Compound, Symmetry, Method, Result, observed
CsCl-type LiPd, Pm-3m, GGA-PBEsol, logarithmic mean energy of the phonons that couple 12.3 meV; product of λ and the phonons' mean square energy 77 meV², -
defect chalcopyrite ZnGa2S4, I-4, HSE, computed least direct gap 3.50 eV; density 3.71 g/cm³; energy above competing phases -29 meV/atom, "density 3.8 g/cm³ (defect chalcopyrite, structure assignment uncertain)"